Computed values

transition-state theory on HSE06-D3(BJ)//r²SCAN+rVV10 with a ωB97M-V cluster correction run on Ge(001)-(2×1):Cl surface, apart from the reacting sites, reaction SnH4(g) → SnH3* + H* (dissociative adsorption) at the two atoms of one dimer (bare Ge and bare Ge), 2.56 nm² slab cell (remark: r2SCAN+rVV10 missed its lab check on barriers) finished: common logarithm of the rate constant in s⁻¹ for the adsorbed reactant to cross the barrier at 300 °C = 9.4, common logarithm of the rate constant in s⁻¹ for the adsorbed reactant to cross the barrier at 400 °C = 9.8, common logarithm of the rate constant in s⁻¹ for the adsorbed reactant to cross the barrier at 500 °C = 10.2
DFT-r2SCAN run on HfO2:Ca (Pca2₁, 6.25% cation-site substitution, 3.12% of O sites vacant for charge balance), (111) epitaxial film, +2% biaxial strain, alloy modeled by one Hf30Ca2O62 SQS, polarization reversal of 32 formula units along the lowest path found without constraints (remark: not checked against measurements; the path passes a structure below both polar states) finished: energy barrier for polarization reversal = 24.3 meV per formula unit
DFT-r2SCAN run on sinoite (Si2N2O), Ge replacing Si (GeSi), N↑ − N↓ equivalent to 0 μB at q = 0 and 1 μB at q = -1 (remark: one charge is never the lowest (negative U); from an extrapolated curve; such values missed their lab check) finished: reorganization energy in charge state -1, from the optimized geometry of charge state 0 = 1.83 eV, Huang–Rhys factor on the q = -1 potential energy surface, starting from the q = 0 structure = 45
transition-state theory on HSE06-D3(BJ)//r²SCAN+rVV10 run on clean anatase TiO2(101), reaction Si2Cl6 → SiCl3* + SiCl3* (dissociative adsorption; SiCl3 = trichlorosilyl), periodic cell with a 1.16 nm² cross section (remark: r2SCAN+rVV10 missed its lab check on barriers) finished: log10 of the reaction rate per free site (s⁻¹) from the gas phase at 1 Torr and 200 °C = -2.7, log10 of the reaction rate per free site (s⁻¹) from the gas phase at 1 Torr and 300 °C = -2.3, log10 of the reaction rate per free site (s⁻¹) from the gas phase at 1 Torr and 400 °C = -2.0, lg(k/s⁻¹) for passage over the barrier from the adsorbed state at 100 °C = -4.0, lg(k/s⁻¹) for passage over the barrier from the adsorbed state at 200 °C = -0.4, lg(k/s⁻¹) for passage over the barrier from the adsorbed state at 300 °C = 1.9
r²SCAN ΔSCF on r²SCAN+rVV10 geometries run on clean (001)-oriented monoclinic HfO2 surface, surface Hf atom (bonded to 4 O, and to 2 Cl of the adsorbate; 0.8 Å below the adsorbate-free surface's top heavy atom) beside intact adsorbed HfCl4, coverage = 0.95/nm2 (remark: its lab check passed, but had no case like this; the surface is metastable, as it has a lower form; partly dissociated, with a bond stretched by over 18%; its calibration, in a metal, may not carry over; a bond of the surface opens; less sure for a transition metal in a compound) finished: E_B(Hf 4f7/2) (adsorbate-free surface E_vac = 0, calibrated to one experimental line) = 22.41 eV
HSE06 on r²SCAN geometries run on amorphous Ga-Zn-O with Ga:Zn = 1:1, O atom (bonded to 1 Ga and 2 Zn; 3.33 Å from the defect) at an O vacancy (charge 0; the missing O was bonded to 3 Ga; nearest metals Ga at 1.5 Å, Ga at 1.9 Å, Ga at 2.1 Å, Zn at 3.2 Å and Zn at 3.6 Å) (remark: such values missed their lab check; a learned potential made the glass; includes a lasting rearrangement of the glass) finished: oxygen-17 quadrupolar coupling C_Q = 4.52 MHz
DFT-r2SCAN run on MgZnO2 (Pmc21) with Ce on 6.25% of the Zn sites (1.3×10²¹ cm⁻³), ordered alloy, periodic array of neutral dopants, at the undoped r2SCAN lattice, no spin-orbit coupling (remark: not checked against measurements; dopant states pin the Fermi level, so the carrier count is an estimate) finished: cell volume times rms matrix element of the dopant potential between conduction states separated by 0.74 Å⁻¹ and lying 1.26 eV from the band edge = 36 eV Å³
DD-PBE0 run on H at an interstitial site in low-density amorphous InGaZnO4, ρ = 5.53 g cm⁻³ (remark: a learned potential made the glass; not checked against measurements) finished: SD over sites of the lowest one-hop proton transfer barrier to another O, charge state +1 = 0.27 eV
DFT-PBEsol run on α-cristobalite SiO2(101) with 4.9 single silanols per nm², band of the torsion of CH3 bonded to C (one mode per cell) at the reacting site after the step O-HfCl3* + tBuOH → O-HfCl2(OtBu)* + HCl (earlier: HfCl4 binds at O-H and loses Cl as HCl), 1.6 nm² cell (remark: not checked against measurements; the product may have lower forms) finished: integrated IR absorption intensity per cell, polarised along the surface normal = 0.1 km/mol
r²SCAN on HSE06 geometries run on hafnon (HfSiO4), Al-B pair (AlSi–BSi), charge -1, spin 1/2, about Cs symmetry, nucleus: O with 1 B at 1.45 Å and 2 Hf at 2.13 to 2.25 Å, 2.5 Å from the atom with the most spin, mean of 2 alike finished: oxygen-17 quadrupole coupling constant (QCC) = -3.52 MHz, ∫(ρ↑ − ρ↓) dV over the atom's Voronoi cell = 0.071 electrons
HSE06-D3(BJ)//r²SCAN+rVV10 run on α-AlF3(01-12) at its fivefold site, ligand transfer F* + Sn(acac)2 → acac* + SnF(acac), which hands acac to a top Al atom (originally bonded to 5 F), 1.92 nm² cell (remark: r2SCAN+rVV10 missed its lab check on barriers; a higher saddle may lie on the way; a lower path may exist; a more strongly bound state lies off this path; the saddle covers only a later part of the step; the saddle may be that of another motion) finished: highest overall barrier between any state and a later state, with the desorption step counted = 1.00 eV
optB88-vdW//rev-vdW-DF2 run on the reaction Ru(cymene)(chd)* + O* → Ru(chd)* + cyclo[C(CH(CH3)2)CHCHC(CH3)(O)CHCH]* on Ru(10-11), chd: 1,3-cyclohexadiene, cymene: p-cymene (remark: this method puts whole depositions too far uphill; an adsorbate's ring lies on the surface, and has nearly left its metal) finished: energy of reaction with all species adsorbed separately = -2.23 eV